Q: What does r²SCAN give for a neutral vacancy on the Hf sublattice (VHf) in C15 HfZn$_2$ (Fd$\bar{3}$m, cubic) (24-atom cell)?
A: The average nearest-neighbor outward relaxation at the defect site is -0.018 Å and the largest displacement of a host atom is 0.197 Å.

Q: What does r²SCAN give for a neutral Al-on-In antisite (AlIn) (site 2 of 3) in In$_3$AlN$_4$ (Pm, monoclinic) (32-atom cell)?
A: The average nearest-neighbor outward relaxation at the defect site is -0.219 Å and the largest displacement of a host atom is 0.233 Å.

Q: What does GGA-PBEsol give for a neutral vacancy on the Cr sublattice (VCr) in spinel cadmium chromium selenide (Fd$\bar{3}$m, cubic) (28-atom cell)?
A: The average nearest-neighbor outward relaxation at the defect site is 0.074 Å and the largest displacement of a host atom is 0.095 Å.

Q: What does r²SCAN+D3(BJ) give for a neutral S vacancy (site 1 of 4) in Mo4S4SeTe3 (P3m1) (36-atom cell)?
A: The average nearest-neighbor outward relaxation at the defect site is 0.056 Å and the largest displacement of a host atom is 0.151 Å.

Task: estimate the GGA-PBE result for a neutral As-on-P antisite (AsP) (next to 4 Al) in GaAl$_4$P$_3$As$_2$ (Cm, monoclinic) (30-atom cell).
Answer: average nearest-neighbor outward relaxation at the defect site 0.066 Å and largest displacement of a host atom 0.071 Å

Q: What does r²SCAN+rVV10 give for a neutral Te-on-W antisite (TeW) in TaWS$_3$Te (P3m1, trigonal) (24-atom cell)?
A: The average nearest-neighbor outward relaxation at the defect site is 0.223 Å and the largest displacement of a host atom is 0.286 Å.

Q: What does GGA-PBEsol give for a neutral N vacancy (site 2 of 3) in Al5GaN6 (P31m) (36-atom cell)?
A: The average nearest-neighbor outward relaxation at the defect site is -0.027 Å and the largest displacement of a host atom is 0.047 Å.

Q: What does GGA-PBEsol give for a neutral Sn-on-Si antisite (SnSi) in SnSi$_4$C$_5$ (I$\bar{4}$, tetragonal) (30-atom cell)?
A: The average nearest-neighbor outward relaxation at the defect site is 0.201 Å and the largest displacement of a host atom is 0.211 Å.